At the r2SCAN level, SrGaSbO5 in No. 15 shows a one-dimensional rms displacement of Sr atoms at 0 K of 0.043 Å, a one-dimensional rms displacement of Ga atoms at 0 K of 0.036 Å, a one-dimensional rms displacement of Sb atoms at 0 K of 0.029 Å and a one-dimensional rms displacement of O atoms at 0 K of 0.056 Å.
At the r2SCAN level, BaMn2P2 in No. 139 shows a one-dimensional rms displacement of Ba atoms at 0 K of 0.042 Å, a one-dimensional rms displacement of Mn atoms at 0 K of 0.045 Å and a one-dimensional rms displacement of P atoms at 0 K of 0.051 Å.
At the r2SCAN level, barium orthotellurate in No. 148 shows a one-dimensional rms displacement of Ba atoms at 0 K of 0.038 Å, a one-dimensional rms displacement of Te atoms at 0 K of 0.031 Å and a one-dimensional rms displacement of O atoms at 0 K of 0.062 Å.
At the r2SCAN level, Al2GeS in I-42d shows a one-dimensional rms displacement of Al atoms at 0 K of 0.054 Å, a one-dimensional rms displacement of Ge atoms at 0 K of 0.043 Å and a one-dimensional rms displacement of S atoms at 0 K of 0.051 Å.
According to r²SCAN+rVV10, Na8SnSb4 in Fd-3m has a one-dimensional rms displacement of Na atoms at 0 K of 0.079 Å, a one-dimensional rms displacement of Sn atoms at 0 K of 0.042 Å and a one-dimensional rms displacement of Sb atoms at 0 K of 0.044 Å.
According to r2SCAN, Gd2S3-type yttrium(III) oxide in No. 62 has a one-dimensional rms displacement of Y atoms at 0 K of 0.035 Å and a one-dimensional rms displacement of O atoms at 0 K of 0.057 Å.
At the r2SCAN level, La3MnFeS7 in No. 173 shows a one-dimensional rms displacement of La atoms at 0 K of 0.038 Å, a one-dimensional rms displacement of Mn atoms at 0 K of 0.050 Å, a one-dimensional rms displacement of Fe atoms at 0 K of 0.045 Å and a one-dimensional rms displacement of S atoms at 0 K of 0.053 Å.
According to r2SCAN, Ir2Al9 in No. 14 has a one-dimensional rms displacement of Ir atoms at 0 K of 0.027 Å and a one-dimensional rms displacement of Al atoms at 0 K of 0.055 Å.
At the r²SCAN+rVV10 level, HgCd3Te4 in P-43m shows a one-dimensional rms displacement of Hg atoms at 0 K of 0.048 Å, a one-dimensional rms displacement of Cd atoms at 0 K of 0.049 Å and a one-dimensional rms displacement of Te atoms at 0 K of 0.043 Å.
According to r2SCAN, ErS2 in No. 14 has a one-dimensional rms displacement of Er atoms at 0 K of 0.034 Å and a one-dimensional rms displacement of S atoms at 0 K of 0.050 Å.
At the r2SCAN level, lanthanum orthotantalate in No. 13 shows a one-dimensional rms displacement of La atoms at 0 K of 0.032 Å, a one-dimensional rms displacement of Ta atoms at 0 K of 0.027 Å and a one-dimensional rms displacement of O atoms at 0 K of 0.056 Å.
At the r2SCAN level, Cu7Ag in No. 225 shows a one-dimensional rms displacement of Cu atoms at 0 K of 0.044 Å and a one-dimensional rms displacement of Ag atoms at 0 K of 0.035 Å.
At the r²SCAN+U level, U(PO4)Cl in No. 63 shows a one-dimensional rms displacement of U atoms at 0 K of 0.028 Å, a one-dimensional rms displacement of P atoms at 0 K of 0.039 Å, a one-dimensional rms displacement of O atoms at 0 K of 0.061 Å and a one-dimensional rms displacement of Cl atoms at 0 K of 0.061 Å.
At the r2SCAN level, AgZn2BO4 in No. 121 shows a one-dimensional rms displacement of Ag atoms at 0 K of 0.044 Å, a one-dimensional rms displacement of Zn atoms at 0 K of 0.043 Å, a one-dimensional rms displacement of B atoms at 0 K of 0.051 Å and a one-dimensional rms displacement of O atoms at 0 K of 0.054 Å.
At the r2SCAN level, Ba2ZnSi2O7 in No. 15 shows a one-dimensional rms displacement of Ba atoms at 0 K of 0.037 Å, a one-dimensional rms displacement of Zn atoms at 0 K of 0.042 Å, a one-dimensional rms displacement of Si atoms at 0 K of 0.042 Å and a one-dimensional rms displacement of O atoms at 0 K of 0.059 Å.
According to r²SCAN+rVV10, indium(II) sulfide in No. 160 has a one-dimensional rms displacement of In atoms at 0 K of 0.043 Å and a one-dimensional rms displacement of S atoms at 0 K of 0.053 Å.